{"formula": "ZrTi2Ir", "sg": "Ama2", "xc": "DFT (PBEsol)", "remark": "doubtful: the cell and its end members may not have kept one structure", "excess enthalpy over a mechanical mixture of Pm-3n Ti3Ir and Pm-3n Zr3Ir [meV/atom]": 41.22}